zinc on the hafnium site near the interface of a-HfO2 on a-In3GaZn2O8, interface 2, depth 2.5 Å into a-HfO2, 7 oxygen neighbors | DFT-HSE06 (remark: one site in one model; shallow levels aren't counted; includes a wider rearrangement of the stack) | stable charge with the Fermi level at the VBM of amorphous In3GaZn2O8 0.00 e | stable charge with the Fermi level at the CBM of amorphous In3GaZn2O8 -2 e
zinc on the aluminum site near the interface of a-Al2O3 on a-In3GaZn2O8, interface 1, depth 0.3 Å into a-In3GaZn2O8, 5 oxygen neighbors | HISS (remark: one site in one model; shallow levels aren't counted) | stable charge with the Fermi level at the VBM of amorphous In3GaZn2O8 1 e | stable charge with the Fermi level at the CBM of amorphous In3GaZn2O8 -1 e